DFT results

[LAK on r2SCAN geometries] amorphous InGaZnO4 (cooled at 270 K/ps), Ga atom (bonded to 4 O; 3.03 Å from the defect) at an O vacancy holding one H (charge -1; as H on metal; the missing O was bonded to 2 In and 2 Zn; nearest metals Zn at 1.7 Å, Zn at 1.9 Å, In at 2.7 Å, In at 2.7 Å and Ga at 3.2 Å) (remark: such values missed their lab check; a learned potential made the glass; metals trap two of the electrons, and in HSE06 such forms are almost never as stable as charge +1; includes a lasting rearrangement of the glass): C_Q (e²qQ/h) of ⁷¹Ga = 14.5 MHz
[HSE06 on r2SCAN geometries] non-crystalline Ga2O3, Ga atom (bonded to 4 O; 2.38 Å from the defect) at an O vacancy holding one H (charge -1; as H on metal; the missing O was bonded to 4 Ga; nearest metals Ga at 1.2 Å, Ga at 1.5 Å, Ga at 3.2 Å, Ga at 3.4 Å and Ga at 3.4 Å) (remark: such values missed their lab check; a learned potential made the glass; metals trap two of the electrons, and in HSE06 such forms are almost never as stable as charge +1): C_Q (e²qQ/h) of ⁷¹Ga = 19.0 MHz
[LAK on r2SCAN geometries] amorphous ternary oxide containing indium and gallium in a mole ratio of 1 to 1, Ga atom (bonded to 4 O and 1 H; to 5 O without the defect; 1.89 Å from the defect) at an O vacancy holding one H (charge -1; as H on metal; the missing O was bonded to 1 In and 2 Ga; nearest metals Ga at 1.9 Å, Ga at 2.0 Å, In at 2.2 Å, In at 3.1 Å and Ga at 3.2 Å) (remark: such values missed their lab check; a learned potential made the glass; it may ionize in a larger cell; metals trap two of the electrons, and in HSE06 such forms are almost never as stable as charge +1): C_Q (e²qQ/h) of ⁷¹Ga = -19.2 MHz
[r2SCAN meta-GGA] amorphous ternary oxide containing gallium and zinc in a mole ratio of 5 to 1, Ga atom (bonded to 4 O; 3.12 Å from the defect) at interstitial H (charge -1; as H on metal; nearest metals Ga at 1.5 Å, Ga at 1.8 Å, Ga at 3.0 Å, Ga at 3.1 Å and Ga at 3.2 Å) (remark: such values missed their lab check; a learned potential made the glass; usually not the lowest form at this charge): C_Q (e²qQ/h) of ⁷¹Ga = 31.0 MHz, asymmetry parameter η of the electric field gradient tensor = 0.37
[r2SCAN meta-GGA] amorphous indium gallium zinc oxide with an atomic ratio of In:Ga:Zn = 1:4:1, Ga atom (bonded to 6 O; 3.69 Å from the defect) at an O vacancy (charge 0; the missing O was bonded to 3 Ga; nearest metals Ga at 1.5 Å, Ga at 1.7 Å, Ga at 2.3 Å, Ga at 3.1 Å and Zn at 3.1 Å) (remark: such values missed their lab check; a learned potential made the glass): C_Q (e²qQ/h) of ⁷¹Ga = -5.4 MHz, asymmetry parameter η of the electric field gradient tensor = 0.67
[r2SCAN with semicore states] amorphous indium gallium zinc oxide with an atomic ratio of In:Ga:Zn = 1:2:1, Ga atom (bonded to 4 O at 1.84 to 1.89 Å), non-defective cell, melt-quench realization 2 (remark: such values missed their lab check; a learned potential made the glass): C_Q (e²qQ/h) of ⁷¹Ga = 14.7 MHz
[HSE06 on r2SCAN geometries] amorphous indium gallium zinc oxide with an atomic ratio of In:Ga:Zn = 5:1:6, Ga atom (bonded to 4 O; 3.84 Å from the defect) at interstitial H (charge -1; as H on metal; nearest metals Zn at 1.7 Å, Zn at 1.7 Å, Zn at 1.8 Å, In at 2.9 Å and Zn at 3.3 Å) (remark: such values missed their lab check; a learned potential made the glass; usually not the lowest form at this charge; includes a lasting rearrangement of the glass): C_Q (e²qQ/h) of ⁷¹Ga = 8.9 MHz